| Formula | Space group | Theory | r2SCAN zero-point vibrational energy [meV per atom] | Maximum phonon wavenumber at the r2SCAN level [cm⁻¹] | r2SCAN minimum phonon frequency ω_min over cell-doubling modes (< 0 if imaginary) [cm⁻¹] | r2SCAN ratio of the top to the bottom of the first phonon gap (1 if gapless) | Single-axis r.m.s. atomic displacement √⟨u²⟩ of Tl at T = 0 K (r2SCAN meta-GGA) [angstrom] | Centroid of the Tl-projected phonon DOS calculated with r2SCAN [cm⁻¹] |
|---|---|---|---|---|---|---|---|---|
| Tl3MnO4 | P63 | harmonic phonons (r2SCAN, with PBEsol+U's Born charges) | 46.1 | 802 | 13 | 1.14 | 0.0456 | 53 |
| TlUO3 | Pm-3m | harmonic phonons (r2SCAN, with PBEsol+U's Born charges) | 40.9 | 780 | 48 | 1.56 | 0.0406 | 53 |